Task: estimate the PBE0 result for substitutional carbon on the aluminum site next to substitutional lanthanum on the aluminum site (C_{Al}–La_{Al}) in alpha-aluminum(III) oxide [R-3c, rhombohedral] (remark: the host may rearrange around C_Al(-2)).
Answer: complex binding energy for (C_{Al}-La_{Al}) (q = -2) formed from C_{Al} (q = -2) + La_{Al} (q = 0) (energy released on pairing) 1.30 eV